Calculated properties

Task: estimate the HSE06 + SOC result for the junction between HgxCd1−xTe (x = 0.3125) and CdTe on CdTe(110).
Answer: CBM of the second layer relative to the first layer 0.404 eV, VBM of the first layer relative to the second layer 0.166 eV, computed energy gap of the first layer 0.696 eV and computed energy gap of the second layer 1.266 eV

Task: estimate the r²SCAN+rVV10 result for Pmc21 ScAlN2(010) on P42/mnm MoO2(001) (remark: this method missed its lab check).
Answer: zero-frequency relative permittivity of the film in the normal direction 9.84

Task: estimate the r²SCAN+rVV10 result for the zircon-type ZrSiO4(110)/cubic TiC(100) interface (remark: an idealized interface; this method failed its lab check).
Answer: relaxed-ion inverse interface capacitance 1.3 m²/F and ΔEOT in the static (relaxed-ion) limit 0.4 Å

Task: estimate the r²SCAN+rVV10 result for the trigonal Ge2As2Te5(0001)/tetragonal Ga2AsP(100) [zincblende (110)] interface.
Answer: W_sep 0.31 J/m2, smallest cross-interface atomic separation 2.73 Å and dipole-induced potential shift at the interface -0.34 eV